DFT results

compound & space group & theory & remark & κ_ph anisotropy ratio (max/min, 300 K, HSE06-BTE) & HSE06 Boltzmann-transport lattice thermal conductivity κ_l along the poorest-conducting direction at 300 K [W/m-K] & directionally averaged HSE06 κ_L at 300 K [W/m-K] \\
\hline
Gd3YO6 & R-3 & Boltzmann equation in the hybrid HSE06 & without scattering by spins & 1.09 & 9.02 & 9.58 \\
V₂NiTe₂O₁₀ & P-1 & Boltzmann equation in the hybrid HSE06 & without scattering by spins & 1.73 & 1.80 & 2.61 \\